LDA gives a neutral Cl vacancy (site 2 of 3) in Ru2Cl5I in Amm2 (32-atom cell, from the pure elements) (remark: doubtful: it includes the strain energy of another functional's geometry) a formation energy of 3.49 eV.
HSE06 predicts that the (11-20) rhombohedral In5N2PAs2 surface in No. 160 (7.9 Å thick film) has a calculated smallest direct gap of 1.070 eV.
r²SCAN predicts that the (11-20) rhombohedral Al4CuNi2 surface in No. 160 (5.5 Å thick film) has a calculated band gap of 0.00 eV.
rev-vdW-DF2 gives a cadmium-on-aluminum substitution in hexagonal Al3Pt2Y in No. 191 (substituted fraction x = 1/18) a density of states within about 0.4 eV of the Fermi level of 0.408 states/eV per atom.
HSE06 predicts that the (10-11) surface of Pt7Ag6 in R-3m (4.5 Å film) has a calculated band gap of 0.00 eV.
r²SCAN gives a vanadium-on-zinc substitution (site 2 of 2) in triclinic ZnCd2Te3 in No. 1 (substituted fraction x = 1/4) a substitution energy of 0.73 eV.
GGA-PBEsol predicts that a neutral aluminum vacancy defect (site 3 of 3) in trigonal Al3MoNb2N6 in No. 156 (48-atom host supercell) has a density of states within about 0.4 eV of the Fermi level of 0.465 states/eV per atom.
r²SCAN gives rhombohedral BiV11Zr12C4 in No. 160 a density of states within about 0.4 eV of the Fermi level of 1.153 states/eV per atom.
PET-OMat-S (machine-learned potential) predicts that monoclinic Ga4InAs5 in No. 8 has a bulk modulus of 57 GPa.
GGA-PBEsol gives trigonal Ni2SnSe3 in No. 164 an elastic constant C33 of 83.66 GPa, an elastic constant C44 of 31.49 GPa, a Poisson's ratio (Hill average) of 0.317, a longitudinal speed of sound in a polycrystal of 3.869 km/s, a transverse speed of sound in a polycrystal of 2.005 km/s and an elastic Debye temperature of 253.5 K.
HSE06 gives the (110) tetragonal Sn2GaSb surface in No. 122 (4.5 Å thick film) a calculated band gap of 0.00 eV.
HISS gives a (110) film of VIrCuGa (about 10 Å thick, with Au for the outermost Cu) a calculated band gap of 0.00 eV.
r²SCAN gives monoclinic ZnNi2La2 in No. 12 a calculated band gap of 0.00 eV.
optB86b-vdW predicts that tetragonal Mo2CeCSi2 in No. 123 has a density of states within about 0.4 eV of the Fermi level of 1.455 states/eV per atom.
r²SCAN predicts that a neutral selenium vacancy defect in tetragonal NpOSe in No. 129 (24-atom host supercell) (remark: doubtful) has a density of states within about 0.4 eV of the Fermi level of 0.514 states/eV per atom and a spin polarisation near the Fermi level of 99.60 %.
PET-MAD-S 1.6 (machine-learned potential) predicts that HfZr2Ru3 in P-3m1 has a formation energy of -0.78 eV/atom.
r²SCAN gives ZrRhPdAl in I-4m2 a lattice constant a of 4.176 Å, a lattice constant c of 7.335 Å, a density of 8.505 g/cm³, a mean distance to the nearest neighbour of 2.779 Å and a shortest distance between two atoms of 2.779 Å.
PET-MAD-S 1.6 (machine-learned potential) gives orthorhombic Sn4Hg2TeSSe4 in No. 65 a formation energy of -0.30 eV/atom.
GW (G₀W₀@r2SCAN) gives an indium-on-thallium substitution in tetragonal TlLiSe2 in No. 122 (substituted fraction x = 1/8) a calculated widest gap near the Fermi level of 1.871 eV and a calculated gap between filled and empty levels of 1.871 eV.
r²SCAN gives a (10-10) film of AuCu5 (about 12 Å thick ({11-20} on the underlying hexagonal axes), with Ni for the outermost Cu) a density of states within about 0.2 eV of the Fermi level of 0.572 states/eV per atom, a spin polarisation near the Fermi level of -41.63 % and a largest spin moment on one atom of 0.871 μB.
GGA-PBEsol gives Pt3Ni4 in R3m (remark: without LO-TO splitting) a highest zone-center phonon frequency of 287 cm-1.
r²SCAN predicts that a neutral He interstitial in RbAgSiF6 in P312 (27-atom cell, from the pure elements) has a formation energy of 0.02 eV.
r2SCAN+rVV10 predicts that an iron-on-copper substitution in chalcopyrite CuBSe2 (substituted fraction x = 1/8) has a net spin moment of the cell of 3 μB and a largest spin moment on one atom of 2.676 μB.
BEEF-vdW predicts that the (100) tetragonal PdYBC surface in No. 129 (7.4 Å thick film) has a work function of 3.70 eV.